First-principles data

Compound & Symmetry & Case & Method & Remark & Result \\
\hline
SrTiIr & P4/nmm & (100) surface, 10.7 Å film & PBEsol & - & electronic density of states near the Fermi level (within about 0.2 eV) 1.179 states/eV per atom \\
SrAgAl2Si & Imm2, #44 & (0 1 0) slab, t_film = 4.4 Å & PBEsol & - & electronic density of states near the Fermi level (within about 0.2 eV) 0.269 states/eV per atom \\
Nb2Se & P4/nmm, #129 & 2D sheet, layer number N = 1 & rev-vdW-DF2 & - & electronic density of states near the Fermi level (within about 0.2 eV) 0.695 states/eV per atom \\
CuGaAl & P4/nmm & (100) surface, 10.2 Å film & r2SCAN+D3(BJ) & doubtful & electronic density of states near the Fermi level (within about 0.2 eV) 0.270 states/eV per atom \\
CaMg5La2 & I4/mmm, #139 & - & r2SCAN+SOC & - & electronic density of states near the Fermi level (within about 0.2 eV) 0.745 states/eV per atom \\
Mg3ZnIn & C2/m & - & SCAN+rVV10 & doubtful & electronic density of states near the Fermi level (within about 0.2 eV) 0.317 states/eV per atom \\
Ag5Cu4 & I4/mmm & (101) surface, 11.3 Å film & LDA & - & electronic density of states near the Fermi level (within about 0.2 eV) 0.300 states/eV per atom \\
HfZrCSb & P-3m1, #164 & - & HSE12s & - & electronic density of states near the Fermi level (within about 0.2 eV) 0.419 states/eV per atom \\
MgCd4O5 & I4/mmm & (001) surface, 11.5 Å film & LDA & - & electronic density of states near the Fermi level (within about 0.2 eV) 0.216 states/eV per atom \\
SrScIn & P4/nmm & (100) surface, 9.8 Å film & PBEsol & - & electronic density of states near the Fermi level (within about 0.2 eV) 0.881 states/eV per atom \\
CaIrGaSn & Cmc21, #36 & - & HSE06 & - & electronic density of states near the Fermi level (within about 0.2 eV) 0.383 states/eV per atom \\
Mg4IrPtAl2 & P-6m2, #187 & (11-20) slab, t_film = 10.8 Å & HSE06 & - & electronic density of states near the Fermi level (within about 0.2 eV) 0.427 states/eV per atom \\
TaCo2In & Fm-3m, #225 & (1 1 0) slab, t_film = 4.3 Å & PBEsol & - & electronic density of states near the Fermi level (within about 0.2 eV) 1.160 states/eV per atom; highest spin magnetic moment among all atomic sites 0.000 Bohr magnetons; spin polarization around the Fermi energy 2.41 % \\
LaHg2 & P6/mmm & (11-20) surface, 7.5 Å film & PBEsol & - & electronic density of states near the Fermi level (within about 0.2 eV) 0.996 states/eV per atom \\
Ta3W2Ru & P4/mmm, #123 & (1 1 0) slab, t_film = 4.5 Å & r2SCAN & doubtful & electronic density of states near the Fermi level (within about 0.2 eV) 1.125 states/eV per atom \\
Nb3W & R-3m, #166 & (0001) slab, t_film = 4.6 Å & r2SCAN+SOC & - & electronic density of states near the Fermi level (within about 0.2 eV) 1.036 states/eV per atom \\
Nb3MoRu2 & - & (010) film, about 13 Å thick ({110} on the underlying cubic axes), with Ni for the outermost Ru & HSE06 & - & electronic density of states near the Fermi level (within about 0.2 eV) 0.611 states/eV per atom \\
FeCoPtNi & R3m, #160 & (11-20) slab, t_film = 5.2 Å & HSE06 & doubtful: the run may have ended in a false, metastable or unconverged electronic or spin state & electronic density of states near the Fermi level (within about 0.2 eV) 0.325 states/eV per atom; spin polarization around the Fermi energy -1.02 %; highest spin magnetic moment among all atomic sites 3.408 Bohr magnetons \\
V2PdAgS4 & P-3m1, #164 & (11-20) slab, t_film = 7.8 Å & PBEsol & - & electronic density of states near the Fermi level (within about 0.2 eV) 0.622 states/eV per atom; spin polarization around the Fermi energy 43.34 %; highest spin magnetic moment among all atomic sites 0.955 Bohr magnetons \\
Ti2IrSi2 & C2/m, #12 & (0 1 0) slab, t_film = 3.9 Å & PBEsol & - & electronic density of states near the Fermi level (within about 0.2 eV) 1.080 states/eV per atom \\
L10 CoNi & - & (1 1 0) slab, t_film = 5.1 Å & WC & - & electronic density of states near the Fermi level (within about 0.2 eV) 1.566 states/eV per atom; spin polarization around the Fermi energy -78.13 %; highest spin magnetic moment among all atomic sites 1.907 Bohr magnetons \\
MgNiSi & P4/nmm, #129 & (1 0 0) slab, t_film = 7.7 Å & HSE06 & - & electronic density of states near the Fermi level (within about 0.2 eV) 0.301 states/eV per atom \\
Fe2Co & I4/mmm, #139 & (1 1 0) slab, t_film = 7.9 Å & HSE12s & doubtful: the cells may be in different spin or electronic states, so their differences needn't come from the stated change & electronic density of states near the Fermi level (within about 0.2 eV) 0.273 states/eV per atom; spin polarization around the Fermi energy -16.92 %; highest spin magnetic moment among all atomic sites 3.378 Bohr magnetons \\
Zr2VC & P63/mmc & (11-20) surface, 4.8 Å film & r2SCAN & doubtful & electronic density of states near the Fermi level (within about 0.2 eV) 0.572 states/eV per atom; spin polarization around the Fermi energy 50.74 %; highest spin magnetic moment among all atomic sites 2.381 Bohr magnetons \\